Compound  Symmetry  System  experiment  Theory  Remark  Formation energy [eV per atom]
GeSb2Se2Te2  -  sheet  -  DFT-r2SCAN  doubtful: it includes the strain energy of another functional's geometry  -0.13
ScF3  Pm-3m, no. 221  -  formation enthalpy -389.4 kcal/mol, or -4.222 eV/atom (298 K)  PET-MAD-S 1.6 (machine-learned potential)  -  -4.28
In2GaAlS6  P-6m2, no. 187  -  -  PW91  doubtful: it includes the strain energy of another functional's geometry  -0.62
ZnIn2SiO6  P-6m2, no. 187  -  -  DFT-PBEsol  doubtful: it includes the strain energy of another functional's geometry  -1.76
Zn2InAl3O8  R-3m  -  -  WC  -  -2.51
ZrNbSi2  Pm  -  -  rSCAN  doubtful: it includes the strain energy of another functional's geometry  -0.78
Na2SnCl6  P4/mnc  -  -  DFT-PBE  -  -1.34
BaFe2TiO6  R3  -  -  r2SCAN+rVV10  doubtful: it includes the strain energy of another functional's geometry  -2.49
Al3PAs2  P3m1, no. 156  -  -  DFT-PBEsol  -  -0.47
TaReS2Se2  P3m1, no. 156  -  -  DFT (LDA)  -  -0.76
NbTe2  -  sheet  -  DFT-PBE  doubtful: it includes the strain energy of another functional's geometry  -0.41
Pb3ZrTi2O9  P4mm, no. 99  -  -  DFT (LDA)  doubtful: it includes the strain energy of another functional's geometry  -2.58